Simulation summary

formula	case	method	remark	negative of the energy of occupied level 15 relative to vacuum, counted from the highest, degenerate levels grouped [eV]	negative of the energy of occupied level 16 relative to vacuum, counted from the highest, degenerate levels grouped [eV]	negative of the energy of occupied level 17 relative to vacuum, counted from the highest, degenerate levels grouped [eV]	negative of the energy of occupied level 18 relative to vacuum, counted from the highest, degenerate levels grouped [eV]	negative of the energy of occupied level 19 relative to vacuum, counted from the highest, degenerate levels grouped [eV]	negative of the energy of occupied level 20 relative to vacuum, counted from the highest, degenerate levels grouped [eV]
gaseous Si(NMe2)(OMe)3	name: (dimethylamino)trimethoxysilane	G0W0@ωB97X-D3(BJ)//ωB97X-D3(BJ)	not checked against measurements	20.6	22.3	22.9	27.7	30.8	31.6